First-principles data

Crystal & Space group & System & Theory & Remark & Calculated band gap E_g [eV] \\
\hline
BaPb2 & Pnma & - & B3LYP & doubtful & 0.71 \\
CuCN2 & R-3m & - & r2SCAN+D3(BJ) & - & 0.00 \\
CdK2SiTe4 & Fmm2 & +2.25% biaxial strain in the (010) plane & PBEsol & - & 0.63 \\
WTl2F6 & P-3m1 & on the lattice of Tl2CrF6 & LDA & - & 0.00 \\
Cu6TiY2 & P6/mmm & - & HSE06 & - & 0.00 \\
V2TaGe2 & P4/mbm & - & PBEsol & - & 0.00 \\
Mn2PbCl6 & P-31m & - & vdW-DF2 & - & 1.48 \\
Mo4S7Te & P3m1 & - & HSE06 & - & 0.37 \\
Co6NiGe & P-6m2 & - & HISS & - & 0.00 \\
CIN & P4/nmm & on the lattice of CBrN & DSH & - & 6.69 \\
BaLiZnAl & R3m & - & r2SCAN & - & 0.00 \\
AuAgCaGeS4 & C2 & - & AM05 & - & 0.53 \\